Calculated properties

## reaction ScCp2Cl* → ScCp2* + Cl* on Al/Sc-terminated Al3Sc(111) precovered with 3.4 CH3CH(CH2)CH3 per nm², slab cell with a surface area of 2.03 nm²
r²SCAN+rVV10//rev-vdW-DF2 results
remark: the same calculation in rev-vdW-DF2 missed its lab check on clean surfaces' barriers; the barrier may be too high, as the path starts above the reactants' lowest state; it binds differently on the clean surface
change in transition-state energy from the clean surface, with both energies relative to the gas: 2.10 eV

## a-Al3O3N, reaction Al-N + H2 → Al-H + H-N of one molecule with one Al-N bond, attack at Al with 1 O and 3 N nearest neighbors, breaking a typical 1.89 Å bond to N, which has 4 Al neighbors and bond angles of 82°, 88° and 114° with that bond
r²SCAN+rVV10 results
remark: barely checked against measurements; a learned potential made the glass; other bonds change too; probably about 0.2 eV too low, to judge by coupled cluster on molecules; the search is unsure in glasses with a metal; the attacked bond doesn't fully break
TS energy (relative to the isolated molecule and bare glass): 2.89 eV
activation energy relative to the molecule's lowest-energy state next to the bond: 0.79 eV

## amorphous HfO2/amorphous InGaZn4O7 heterostructure, O vacancy with 2 N in place of 2 O beside it (charge +6; 1.3 Å into the amorphous InGaZn4O7 from the interface; nearest its centre are N at 1.5 Å, N at 1.9 Å and O at 1.9 Å) in a stack
PBEsol on HSE06 geometries results
remark: atoms' shifts narrowly missed their lab check; one small model of the interface; includes a wider rearrangement of the stack; an unsure alignment; atoms move off their sites; the defect has rebonded away from its first site
initial-state O 1s BE with the defect minus that without it, for one atom 1.9 Å from the defect center: 3.87 eV
initial-state Ga 2p BE with the defect minus that without it, for one atom 2.0 Å from the defect center: 1.25 eV
initial-state O 1s BE with the defect minus that without it, for one atom 2.1 Å from the defect center: 3.07 eV
initial-state Zn 2p BE with the defect minus that without it, for one atom 2.5 Å from the defect center: 0.74 eV
initial-state O 1s BE with the defect minus that without it, for one atom 2.6 Å from the defect center: 0.27 eV
initial-state Zn 2p BE with the defect minus that without it, for one atom 2.8 Å from the defect center: 0.59 eV

## Al(acac)(CH3)2 adsorbed on Al/Ru-terminated RuAl(110), acac: acetylacetonate
rev-vdW-DF2 results
remark: this method missed its lab check on binding energies
harmonic Gibbs free energy of adsorption at 10 Pa and 200 °C: -0.82 eV
harmonic Gibbs free energy of adsorption at 10 Pa and 300 °C: -0.48 eV
harmonic Gibbs free energy of adsorption at 10 Pa and 400 °C: -0.15 eV

## Ir(111) surface with a 1/4 ML (2×2) oxygen overlayer in fcc hollow sites, Cl atom (bonded to Si; one of 2 alike) of intact adsorbed SiMeCl3, adsorbed at an areal density of 0.98/nm²
RPBE ΔSCF on r²SCAN+rVV10 geometries results
remark: not checked against measurements; at best metastable, as a reacted form is lower; the hole is probably overscreened in this small cell; a charge-transfer final state, so the main line may lie higher
core-level Cl 2p3/2 binding-energy shift (relative to Cl bonded to Si in gaseous SiMeCl3, after adding the adsorbate-free surface's work function): -0.64 eV

## gas-phase reaction CpTa(CO)₄ + HI → TaI(CO)4 + cyclopentadiene
ωB97X-D3(BJ) results
d(Ta-C) for the reacting bond of reactant 1: 2.39 Å
Mayer bond order of the reacting Ta-C bond in the first reactant: 1.89
atomic charge of Ta in the first reactant from Hirshfeld population analysis: 0.17 e
reacting H-I bond distance in reactant 2: 1.61 Å
Mayer bond order of the reacting H-I bond in the second reactant: 0.99

## amorphous indium gallium zinc oxide with an atomic ratio of In:Ga:Zn = 2:1:3, Zn atom (neighbours O at 2.01, 2.01, 2.04, 2.11 and 2.16 Å; nearest metal Zn at 2.92 Å; 2.62 Å from the defect) at interstitial H (charge +1; as a hydroxyl; nearest metals Zn at 2.3 Å, Zn at 2.5 Å, Zn at 2.5 Å, Zn at 2.6 Å and Ga at 2.8 Å)
r²SCAN ΔSCF results
remark: not checked against measurements; a learned potential made the glass; without the cell's charged background, about 0.2 eV higher per unit of positive charge
Zn 2p core-level binding energy shift relative to the Zn average in the defect-free film: -0.05 eV

## α-Ga2O3 in R-3c, vacancy on O's site, neutral
r²SCAN + T-matrix results
remark: not checked against measurements; the change in the bonds probably reaches beyond the atoms calculated; a lower structure may have been missed; this charge state may not be the stable one
ν_res, lowest resonant scattering frequency of phonons, sharp or broad, from phase shifts: 1.5 THz

## bulk SnF4 in I4/mmm, etch reaction SnF4(s) + PEt3(g) → SnF4(PEt3)(g)
HSE06-D3(BJ)//r²SCAN+rVV10 results
remark: only r2SCAN+rVV10 has a lab check's verdict
net reaction energy per atom removed: 0.12 eV

## cubic molybdenum in Im-3m, Mo-site Ge at an edge dislocation with b ∥ ⟨100⟩, b = ⟨100⟩, ξ ∥ ⟨011⟩, (011) glide plane, defect repeated periodically every 8.9 Å along the line
RPBE on PBEsol geometries results
remark: the same calculation in r2SCAN missed its lab check in other metals
binding energy to the dislocation (positive = attractive): 1.45 eV

## the gas-phase protolysis Cu(hfac)(cod) + HI → Cu(cod)I + Hhfac, Hhfac: hexafluoroacetylacetone (enol), cod: 1,5-cyclooctadiene, hfac: hexafluoroacetylacetonate
PW6B95-D3(BJ)//ωB97X-D3(BJ) results
remark: the same calculation in ωB97M-V missed its lab check on transition metals' reaction enthalpies
ΔH_rxn at 298 K: -13.2 kJ mol⁻¹

## S_N at an interfacial N dangling bond with three Ga back-bonds in SiO2 on the polar faces of GaN, distance from interface 2 1.1 Å, within GaN, (000-1) N-face in contact with SiO2
HSE results
remark: one site in one model
net spin magnetic moment in charge state 0: 0.00 μ_B
shortest interatomic distance from the S atom to a bonded neighbour, Ga, charge state 0: 2.191 Å
IAO atomic charge of S for the defect in charge state 0: -0.14 e